First-principles data

## Sr4ZnSi3 (Pmm2, no. 25)
MACE-MPA-0 (machine-learned potential) results
frequency of the lowest Γ-point optical mode (negative values denote imaginary frequencies): 49.33 cm⁻¹

## ordered Mg1.5Zn0.5Au (Cmmm, no. 65)
SevenNet-l3i5 (machine-learned potential) results
frequency of the lowest Γ-point optical mode (negative values denote imaginary frequencies): -27.53 cm⁻¹

## CdGeO3 (R-3c), at 10 GPa
GGA-PBEsol results
frequency of the lowest Γ-point optical mode (negative values denote imaginary frequencies): 92.45 cm⁻¹
⟨ε∞⟩: 4.900
static refractive index n(0) averaged over directions: 2.214

## Zr6CuSn (Pm-3, no. 200)
PET-OMAD-S (machine-learned potential) results
frequency of the lowest Γ-point optical mode (negative values denote imaginary frequencies): 78.90 cm⁻¹

## Cu4Ru2NiAl9 (P4mm, no. 99)
PET-OMat-S (machine-learned potential) results
frequency of the lowest Γ-point optical mode (negative values denote imaginary frequencies): 17.37 cm⁻¹

## CsKSeF6 (P312)
SevenNet-l3i5 (machine-learned potential) results
frequency of the lowest Γ-point optical mode (negative values denote imaginary frequencies): -134.8 cm⁻¹

## Cu2CdSiSe4 (I-42m, no. 121)
PET-MAD-S 1.6+D3(BJ) (machine-learned potential) results
frequency of the lowest Γ-point optical mode (negative values denote imaginary frequencies): 42.99 cm⁻¹

## Co3Pd2 (P4/mmm, no. 123)
GGA-PBEsol results
frequency of the lowest Γ-point optical mode (negative values denote imaginary frequencies): 62.76 cm⁻¹

## TlICl6 (R-3m, no. 166)
SevenNet-l3i5 (machine-learned potential) results
frequency of the lowest Γ-point optical mode (negative values denote imaginary frequencies): -56.73 cm⁻¹

## Ag4Bi (C2/m, no. 12)
GGA-PBEsol results
frequency of the lowest Γ-point optical mode (negative values denote imaginary frequencies): 63.24 cm⁻¹

## K3TaSeTe3 (R3m)
GGA-PBEsol results
frequency of the lowest Γ-point optical mode (negative values denote imaginary frequencies): 46.32 cm⁻¹

## CsBe4As2P (C2/m, no. 12)
SevenNet-0 (machine-learned potential) results
frequency of the lowest Γ-point optical mode (negative values denote imaginary frequencies): 48.66 cm⁻¹

## BaNi3O4 (Cmmm, no. 65)
PET-OMat-S (machine-learned potential) results
remark: not the ground state
frequency of the lowest Γ-point optical mode (negative values denote imaginary frequencies): 113.3 cm⁻¹

## CoNi2Zn (P4/mmm, no. 123)
DFT-LDA results
frequency of the lowest Γ-point optical mode (negative values denote imaginary frequencies): 177.2 cm⁻¹

## Mg2TeO5 (Cmcm)
PET-OMat-S (machine-learned potential) results
frequency of the lowest Γ-point optical mode (negative values denote imaginary frequencies): 91.73 cm⁻¹

## Ni6CuCo (P4/mmm)
MACE-MPA-0 (machine-learned potential) results
frequency of the lowest Γ-point optical mode (negative values denote imaginary frequencies): 143.1 cm⁻¹

## Mn2N (P63/mmc)
HSE results
frequency of the lowest Γ-point optical mode (negative values denote imaginary frequencies): 170.2 cm⁻¹

## AgPSe2 (R-3m, no. 166)
MACE-MPA-0 (machine-learned potential) results
frequency of the lowest Γ-point optical mode (negative values denote imaginary frequencies): 23.75 cm⁻¹

## HfTa2C (Cmmm, no. 65)
MACE-MPA-0 (machine-learned potential) results
frequency of the lowest Γ-point optical mode (negative values denote imaginary frequencies): 43.23 cm⁻¹

## NiCo3Ge3Si (R3, no. 146)
PET-OMat-S (machine-learned potential) results
frequency of the lowest Γ-point optical mode (negative values denote imaginary frequencies): 132.8 cm⁻¹

## Al3N2As (I-4m2, no. 119), +1.5% biaxial strain parallel to (001)
PET-OMAD-S (machine-learned potential) results
frequency of the lowest Γ-point optical mode (negative values denote imaginary frequencies): 144.7 cm⁻¹

## Mo2IrCo2Pt3 (Pmm2, no. 25)
GGA-PBEsol results
frequency of the lowest Γ-point optical mode (negative values denote imaginary frequencies): 64.76 cm⁻¹

## TaTi3C4 (Pm-3m, no. 221)
PET-MAD-S 1.6 (machine-learned potential) results
frequency of the lowest Γ-point optical mode (negative values denote imaginary frequencies): 178.5 cm⁻¹

## ZrMnIrGe (F-43m, no. 216)
DFT-LDA results
frequency of the lowest Γ-point optical mode (negative values denote imaginary frequencies): 171.4 cm⁻¹

## LaGa2 (P6/mmm, no. 191), uniaxial [1-100] strain of +1%
GGA-PBEsol results
frequency of the lowest Γ-point optical mode (negative values denote imaginary frequencies): 55.06 cm⁻¹

## MgNiGa5 (P4/mmm, no. 123)
GGA-PBEsol results
frequency of the lowest Γ-point optical mode (negative values denote imaginary frequencies): 75.85 cm⁻¹

## Co2Pt2Cu3 (R3m)
EAM (force field) results
frequency of the lowest Γ-point optical mode (negative values denote imaginary frequencies): 35.88 cm⁻¹

## KTlIn2Cl4 (P2/m, no. 10)
PET-OMat-S (machine-learned potential) results
frequency of the lowest Γ-point optical mode (negative values denote imaginary frequencies): 13.48 cm⁻¹

## Hf4C3N (Cmmm, no. 65)
MACE-MPA-0 (machine-learned potential) results
frequency of the lowest Γ-point optical mode (negative values denote imaginary frequencies): 114.7 cm⁻¹

## Ta2MoO8 (Cmm2, no. 35)
GGA-PBEsol results
frequency of the lowest Γ-point optical mode (negative values denote imaginary frequencies): -300.7 cm⁻¹
onset of the high-absorption region (α ≥ 10/μm): 2.470 eV
absorption index k at 589 nm: 0.067
index of refraction at 193 nm: 1.583

## C16H6F4N2O2 (P21/c, no. 14)
HSE06+D3(BJ) results
frequency of the lowest Γ-point optical mode (negative values denote imaginary frequencies): 38.01 cm⁻¹

## Ag2ZnSiO4 (C2/m)
MACE-MPA-0 (machine-learned potential) results
frequency of the lowest Γ-point optical mode (negative values denote imaginary frequencies): 84.48 cm⁻¹